First-principles data

GeSbSe (Pnna) / r2SCAN+rVV10 / calculated minimum direct band gap: 1.38 eV
CsCe(BO3)(CO3) (P-1) / r2SCAN+rVV10 / heat of formation: -2.56 eV atom⁻¹
VFeRhGa (F-43m) / revTPSS / mass density: 9.20 g cm⁻³ / total density of states (TDOS) at EF: 0.56 per eV per atom
SrCoMoN3 (Cc) / DFT (r2SCAN) / heat of formation: -0.57 eV atom⁻¹